{"compound": "CsKH2I4", "space_group": "I422", "method": "DFT-LDA", "remark": "without LO-TO splitting", "top optical phonon [cm⁻¹]": 1021}
{"compound": "trigonal As1 Ga3 N2", "space_group": "P3m1", "system": "+2% (10-10) biaxial strain", "method": "r²SCAN", "remark": "without LO-TO splitting", "top optical phonon [cm⁻¹]": 630}